Q: What does TASK give for LaGeBO5 (P3_1)?
A: The theoretical energy difference ΔEg between the smallest direct and fundamental band gaps in TASK is 0.02 eV.

Q: What does derived from a search for surface states (r2SCAN) give for SrLaCuSe3 (Pnma) (remark: may differ on a face or cut of like energy)?
A: The surface-to-bulk band gap ratio (semilocal DFT) is 84 %.

Task: estimate the r²SCAN result for Sc3Zr2In3 (Immm) (remark: the magnetic order is undecided).
Answer: largest atomic magnetic moment 0.36 μ_B, magnetization 0.00 T, magnitude of the spin polarisation P at the Fermi energy 0.00 % and energy of the lowest non-ferromagnetic order relative to the ferromagnetic state -4 meV per magnetic atom

Task: estimate the HSE result for PbZrO4 (I4_1/a).
Answer: theoretical band gap 2.97 eV

Task: estimate the r²SCAN result for the CaMnFeGe2(001) surface (I-4m2).
Answer: work function φ 2.68 eV

Task: estimate the r2SCAN+U result for BaNiTeO6 (P312).
Answer: compression modulus 106 GPa

Task: estimate the the study of adsorption in HSE06+D4 (starting from r2SCAN's structures) result for the Mg2Ir3Si(0001) surface (R-3m).
Answer: adsorption energy of hydrogen from HSE06 with the D4 dispersion correction -0.75 eV, E_ads of CO (HSE06+D4) -2.56 eV and E_ads(H) − E_ads(CO) (HSE06+D4) 1.81 eV

Task: estimate the r2SCAN+rVV10 result for the ScTi2N2(105) surface (Immm).
Answer: surface energy σ 2.08 J/m2

Task: estimate the r²SCAN result for the (01-12) surface of V3N2 (R-3c).
Answer: work function φ 3.41 eV

Q: What does r²SCAN give for chalcopyrite CdSnP2 (I-42d)?
A: The elongation of the equilibrium crystal habit is 1.02, the Wulff shape flatness is 1, the dominant facet family's share of the equilibrium crystal shape (ECS) area is 28 %, the Wulff-averaged surface energy is 0.72 J/m2, the energy of formation for a particle 5 nanometres in size is -0.036 eV/atom and the particle sphericity from the Wulff construction is 0.97.

Task: estimate the HSE result for Cu2Ga2TeSe3 (C2).
Answer: theoretical minimum direct energy gap 1.31 eV, bandgap calculated with spin–orbit coupling (SOC) 1.21 eV, mass density 5.58 g/cm^3 and signed distance to the hull of all other phases (positive above) 14 meV per atom

Task: estimate the r2SCAN+rVV10 result for La2RhSi (R3m).
Answer: volume 29.1 A^3/atom

Task: estimate the r²SCAN result for Pr3Ni6Si2 (Im-3m).
Answer: mass density 7.75 g/cm^3, signed distance to the hull of all other phases (positive above) 53 meV per atom and DOS at EF 0.41 per eV per atom

Task: estimate the r²SCAN result for the MoIr3(0001) surface (P6_3/mmc).
Answer: work function φ 5.37 eV

Task: estimate the r²SCAN result for Ba2CdP2 (Cmc2_1).
Answer: mass density 4.84 g/cm^3, signed distance to the hull of all other phases (positive above) -54 meV per atom and energy of cohesion 3.47 eV/atom

Task: estimate the RPBE result for the LaNiSn2(131) surface (Cmcm).
Answer: RPBE adsorption energy of H -0.02 eV

Q: What does r2SCAN+rVV10 give for the Sr2PdZn(0001) surface (R3m)?
A: The surface energy σ is 0.36 J/m2.

Q: What does r²SCAN give for Co2Si (P-62m)?
A: The largest atomic magnetic moment is 1.40 μ_B, the magnetization is 0.71 T, the magnitude of the spin polarisation P at the Fermi energy is 38 % and the energy of the lowest non-ferromagnetic order relative to the ferromagnetic state is 56 meV per magnetic atom.

Task: estimate the r²SCAN result for KBaMg2Si2 (P4mm).
Answer: mass density 2.77 g/cm^3, signed distance to the hull of all other phases (positive above) 86 meV per atom, energy of cohesion 2.86 eV/atom and DOS at EF 0.68 per eV per atom

Task: estimate the evGW0 from r2SCAN result for Cd2ZnS3 (Imm2).
Answer: smallest direct gap from eigenvalue self-consistent GW0 2.78 eV

Q: What does r²SCAN give for Ti3Ru4Si (R-3m)?
A: The elongation of the equilibrium crystal habit is 1, the Wulff shape flatness is 1, the Wulff-averaged surface energy is 2.86 J/m2, the energy of formation for a particle 5 nanometres in size is -0.582 eV/atom and the particle sphericity from the Wulff construction is 0.96.

Task: estimate the PBEsol, quasi-harmonic to first order result for Cr2AlC MAX phase (P6_3/mmc).
Answer: direction-averaged linear CTE at 300 K from PBEsol 7.4 ×10⁻⁶ K⁻¹, average linear thermal expansion coefficient from 300 to 1000 K calculated with PBEsol 8.9 ×10⁻⁶ K⁻¹, PBEsol Grüneisen parameter γ at 300 K 1.45 and (∂P/∂T)_V at 300 K from PBEsol 4.31 MPa/K
In the lab, it shows a linear thermal expansion coefficient of 13.3 10⁻⁶/K (211 MAX phase, polycrystal, dilatometry).

Q: What does HSE give for stannite Cu2HgSiTe4 (I-42m)?
A: The theoretical band gap is 0.85 eV.

Q: What does GGA-PBEsol give for the CaPt4Ga2(101) surface (P4_2/mnm)?
A: The work function φ is 3.88 eV.

Task: estimate the r2SCAN+rVV10 result for the BaY2O4(100) surface (Pnma).
Answer: surface energy σ 1.17 J/m2

Task: estimate the a learned potential, on slabs that it relaxed and DFT didn't result for Ba8IrO2 (C2/m).
Answer: area-weighted surface energy of the Wulff shape (MLIP-relaxed slabs, no DFT relaxation) 0.31 J/m2, area fraction of the dominant facet family in the Wulff shape (MLIP-relaxed slabs, no DFT relaxation) 43 %, flatness of the equilibrium crystal shape from slabs relaxed with a machine-learning potential rather than DFT 1.323, Wulff shape elongation (MLIP-relaxed slabs, no DFT relaxation) 1.13 and sphericity of the equilibrium crystal shape from slabs relaxed with a machine-learning potential rather than DFT 0.90

Q: What does r²SCAN give for HfSe2 (Fd-3m)?
A: The theoretical band gap is 0.51 eV.
Experiment gives HfSe2 (phase not stated) a band gap of 1.13 eV (indirect, bulk).

Task: estimate the a calculation of effective masses (r2SCAN on HSE06's structure, without spin-orbit coupling) result for Zn2InPN4 (Pmn2_1).
Answer: absolute CBM offset between spin channels 0.00 eV, energy separation to the next conduction band at the CBM 1.89 eV, minimum energy spacing between the highest and second-highest valence bands near the band edge 0.34 eV, minimum eigenvalue of the hole effective-mass tensor 0.53 m₀, maximum eigenvalue of the hole effective-mass tensor 3.77 m₀ and depth of the highest opposite-spin valence state below the valence band maximum 0.00 eV

Task: estimate the r²SCAN result for alpha-quartz GeO2 (P3221).
Answer: theoretical minimum direct energy gap 4.28 eV
In the lab, it shows a band gap of 6.6 eV (hexagonal, quartz type).

Task: estimate the r²SCAN result for the W7Mo24Zn(331) surface (Fm-3m).
Answer: surface energy σ 3.26 J/m2

Q: What does r²SCAN give for the La3AlSe6(110) surface (Cmc2_1)?
A: The ionization potential (IP) is 4.94 eV.

Q: What does r²SCAN give for the Mg2TiIr3(10-12) surface (P-3m1) (remark: on (10−12), next to Ir and Ti)?
A: The r²SCAN co-adsorption energy of adjacent CH4 fragments is -0.97 eV.